Formula & Symmetry & System & Theory & Remark & Result \\
\hline
tungsten interstitial in amorphous HfAl2O5 & - & q = +2 e, Fermi level in mid-gap, arithmetic mean over the global-minimum sites of the cells & r2SCAN & not checked against measurements; a learned potential made the glass & dissolution energy relative to bulk W 3.32 eV; solution energy relative to an isolated W atom -4.60 eV \\
La2O3 with an amorphous structure & - & reaction La-O + H2 → La-H + H-O of one molecule with one La-O bond, at one 2.44 Å bond picked for a low transition state, with the attacked La bonded to 6 O, and the leaving O to 4 La at angles of 90°, 119° and 137° to the bond, in the product & r2SCAN+rVV10 & a learned potential made the glass; other bonds change too; the attacked bond doesn't fully break & internuclear distance r between the attacked lanthanum and the leaving oxygen 2.61 Å; distance of the molecule's attacking hydrogen atom from the attacked lanthanum atom 2.64 Å; interatomic distance between the reacting molecule's attacking H and the migrating H 1.48 Å; distance between the leaving O and the transferred H 1.01 Å \\
tetragonal rutile SnO2 & - & Zn_Sn center, charge -1, spin 1/2, about Cs symmetry, nucleus: Sn with 6 O at 1.99 to 2.16 Å, 2.16 Å from the atom with the most spin & PBEsol on HSE06 geometries & - & integrated spin magnetization in the atom's Voronoi volume -0.006 electrons \\
amorphous mixed oxide of indium, gallium and zinc in the atomic proportions 4:1:1 & - & O atom (bonded to 2 In and 1 Ga; 1.79 Å from the defect) at interstitial H (charge -1; as a hydroxyl; nearest metals In at 2.6 Å, In at 2.6 Å, In at 2.7 Å, Ga at 3.1 Å and In at 3.1 Å) & HSE06 on r2SCAN geometries & such values missed their lab check; a learned potential made the glass; metals trap two of the electrons, and in HSE06 such forms are almost never as stable as charge +1; includes a lasting rearrangement of the glass & NQCC C_Q for ¹⁷O -4.40 MHz \\
reaction Hf(N(CH3)2)(Cp)* → Hf(N(CH3)2)* + (Cp)* on Si-terminated HfSi(210) (axes b < c < a) & - & - & RPBE//rev-vdW-DF2 & this method puts whole depositions too far uphill & ΔE of reaction with adsorbates at infinite separation 1.54 eV \\
bcc Mo Σ5 (310)[001] symmetrical tilt grain boundary with Na impurity & - & Γ = 1/0.78 atoms/nm² & RPBE & the same calculation in r2SCAN missed its lab check & minimum segregation energy over all sites, relative to a substitutional site in bulk Mo (negative if bound) -0.62 eV \\
bixbyite In2O3 & - & Co_In center, charge -1, spin 3/2, on the In site with 6 O at a mean 2.19 Å, about C2 symmetry, nucleus: Co with 6 O at 2.09 to 2.24 Å, part of the defect and with the most spin & r2SCAN on HSE06 geometries & transition-metal guests' couplings missed their lab check; the orbital term is left out, and may be large; in a test radical the isotropic part was over 25% off the all-electron value & one-third of the trace of the ⁵⁹Co hyperfine tensor -140 MHz; anisotropic ⁵⁹Co hyperfine parameter b (A∥ = a + 2b) -8.00 MHz \\
HfO2 with the monoclinic P21/c structure and dual cation substitution by Mg (6.25%) and Nb (12.5%) & - & σ = 0, single SQS configuration, Hf26Nb4Mg2O64 & r2SCAN+rVV10 & not checked against measurements & pseudocubic short-axis length 5.063 Å; bpc (apc ≤ bpc ≤ cpc) 5.162 Å; longest pseudocubic lattice parameter 5.240 Å \\
4H-SiC & - & Mg_Si-B_Si, kk configuration on Si sites, total magnetic moment 3 μ_B for q = 0 and 2 μ_B for q = -1, metastable configuration for q = -1 & r2SCAN & the spin is unsure & mass-weighted lattice relaxation ΔQ between the 0 and -1 charge states 0.59 amu^½ Å; largest atomic displacement between the 0 and -1 charge states 0.04 Å \\
monoclinic HfO2 & No. 14 & V_O-N_O, on O bonded to 4 Hf at 2.20 Å on average and O bonded to 3 Hf at 2.08 Å on average, magnetization 1 μB per cell at charge 0 and 0 μB per cell at charge -1, not the lowest-energy form at charge -1 & HSE06 & the host also self-traps holes; such energies were too low in their lab check & Eem^vert (h⁺ capture, initial q = -1) 3.48 eV; vertical optical ionization energy, hole to the valence band, initial charge state 0 5.48 eV \\
amorphous Ga-Zn oxide (Ga:Zn = 1:5) & - & Ga atom (with a share of the trapped electrons; neighbours O at 1.83, 1.88 and 1.97 Å; nearest metal Ga at 2.42 Å; 1.53 Å from the defect) at an O vacancy (charge 0; the missing O was bonded to 2 Ga and 1 Zn; nearest metals Ga at 1.3 Å, Ga at 1.5 Å, Zn at 2.6 Å, Zn at 3.1 Å and Zn at 3.1 Å) & HSE06 on r2SCAN geometries & such values missed their lab check; a learned potential made the glass & nuclear quadrupole coupling constant C_Q of ⁷¹Ga -23.2 MHz; quadrupolar asymmetry parameter ηQ 0.79 \\
B1 MgO & - & Ni_i diffusion, path: the lowest for long-range travel, charge +2 & PBEsol & not checked against measurements & activation energy for migration 0.40 eV \\
wurtzite AlN & P63mc & Mg on Al's site next to a vacancy of N, charge +1, spin 1/2, about Cs symmetry, nucleus: Al with 4 N at 1.84 to 1.90 Å, 3.16 Å from the atom with the most spin & DD-PBE0 on HSE06 geometries & - & e²qQ/h of ²⁷Al -4.39 MHz; integrated spin magnetization in the atom's Voronoi volume 0.004 electrons \\
gas-phase dissociative electron attachment e⁻ + Mg(EtCp)(OH) → Mg(OH)⁻ + EtCp & - & - & CCSD(T)//ωB97X-D3(BJ) & not checked against measurements & thermodynamic threshold (T = 0 K) 2.36 eV \\
Al-for-Si substitution at the CSL interface of tetragonal WSi2(110) and WC-type TaN(0001) (Ta-terminated) & - & solute at the most open of the Si sites, 0.71 nm² of interface per solute, matching 4:9 surface unit cells, rotated 0.2°, TaN at 3.1% and 2.3% strain & r2SCAN & not checked against measurements; an idealized interface, with no sites tried inside the TaN & impurity segregation energy with respect to a substitutional lattice site in bulk WSi2 (negative if bound) -0.19 eV \\
bare (111)-oriented copper surface & - & Bi atom (bonded to 3 Cu of the surface) of reacted BiCl3 (split into Bi (on Cu) and 3 × Cl (on Cu)), at a coverage of 1.14/nm² & r2SCAN ΔSCF on r2SCAN+rVV10 geometries & its lab check passed, but had no case like this; its calibration, in a metal, may not carry over; other products may be lower & Bi 4f7/2 binding energy (referenced to the Fermi level, calibrated to one measured line) 156.23 eV \\
the gas-phase protolysis TiBr4 + CH3SH → Ti(CH3S)Br3 + HBr & - & - & transition-state theory with Eckart tunneling on r2SCAN-D4//ωB97X-D3(BJ) & the same calculation in ωB97M-V missed its lab check on rates & log10(k∞/cm³ molecule⁻¹ s⁻¹) at 100 °C -22.7; log10(k∞/cm³ molecule⁻¹ s⁻¹) at 200 °C -20.8; log10(k∞/cm³ molecule⁻¹ s⁻¹) at 300 °C -19.5; log10(k∞/cm³ molecule⁻¹ s⁻¹) at 400 °C -18.6 \\
anion-substituted wurtzite Al0.75Sc0.25N with 4.17 C and 4.17 O atoms per 100 anion sites & - & zero stress, single Al36Sc12C2N44O2 SQS, lowest-energy unconstrained switching path found, 48 f.u. reversed & LDA & not checked against measurements & switching barrier Eb 61.7 meV per formula unit \\
HfO2 (polar orthorhombic, No. 29) doped with Sr and W on 3.12% and 3.12% of the cation sites respectively & - & unstressed, one Hf30SrWO64 special quasi-random structure, single-domain, long axis labelled 1, positive 3 along the polarization relative to the fluorite parent phase & r2SCAN & not checked against measurements & elastic constant C11 327 GPa; elastic constant C22 394 GPa; elastic constant C33 383 GPa; elastic constant C23 127 GPa; elastic constant C13 93 GPa; elastic constant C12 126 GPa \\
(101)-oriented alpha-cristobalite SiO2 with 4.9 Q3 Si-OH surface sites per nm² & - & band of the O-H stretch of weakly hydrogen-bonded OH2 bonded to Y (one mode per cell) at the reacting site after the step Y-O-H* + HfCl4 → Y-O-HfCl3* + HCl (earlier: YCp3 binds at O-H and loses Cp as CpH, then H2O replaces the grafted group's Cp with OH, releasing CpH (twice)), 1.6 nm² supercell & rev-vdW-DF2 & not checked against measurements; one OH had gained or lost an atom beforehand, which the equation doesn't show; the product may have lower forms & out-of-plane IR intensity per cell 31 km/mol \\
wurtzite GaN & - & Ga_i-P_N, μ_tot(q = +2) = 1 μB, μ_tot(q = +1) = 0 μB & r2SCAN & one charge is never the lowest (negative U); such values missed their lab check & photoluminescence linewidth at 0 K for recombination of a valence-band hole with the defect in charge state +1 0.36 eV \\
Si32C16O48H32 supercell representing OSG (SiCOH) with one CH2 bridge per three oxygen bridges & - & reaction Si-O + H2S → Si-SH + H-O of one molecule with one Si-O bond, pre-reaction complex at a representative 1.63 Å Si–O bond, attacked Si coordinated by 4 O, leaving O by 2 Si at 144° to that bond & r2SCAN+rVV10 & the glass is a bond-switching model & internuclear distance r between the attacked silicon and the leaving oxygen 1.63 Å; r(Si_attacked–S_molecule) 5.07 Å; interatomic distance between the reacting molecule's S and the migrating H 1.34 Å; distance between the leaving O and the transferred H 3.30 Å \\
Al(C2H5)3 on CH3O-covered, Al-terminated Al3Ta(110) (CH3O coverage 8.6 nm⁻²) & - & 1.4 nm² surface supercell & optB88-vdW//rev-vdW-DF2 & the same calculation in rev-vdW-DF2 missed its lab check on clean surfaces; the layer has a lower arrangement that the search missed & adsorption energy, with more negative values meaning stronger binding -0.86 eV \\
cleavage of the Si–O bond by H3PO4 in water for the SiF3-OSiH3 cluster model of SiO2 & - & 6 additional explicit water molecules, 1 M etchant, associative mechanism & ωB97M-V/SMD//B3LYP-D4 & this method missed its lab check & third-intermediate (adduct) electronic energy relative to the reactants at infinite separation -61.5 kJ/mol; ΔEel(separated reactants → TS4, Si–O scission) -35.0 kJ/mol; Eel(product complex) − Eel(separated reactants) -44.9 kJ/mol \\